Simulation summary

[DFT-r2SCAN] one bromine atom introduced into the amorphous Ta2N structure, in one cell, at the most stable site, with nearby atoms Ta 2.64, Ta 2.66, Ta 2.73, Ta 2.77, Ta 2.90, Ta 3.29, Ta 3.29 Å away (remark: a most stable site has a host atom moved to another place, and a lower one may have been missed; a learned potential made the glass): ω_min of the three Br vibrational modes in the frozen-host approximation = 134 cm⁻¹, frequency of the second-lowest of the three bromine vibrational modes with the host held fixed = 150 cm⁻¹, highest of the three Br vibrational frequencies with host atoms fixed = 190 cm⁻¹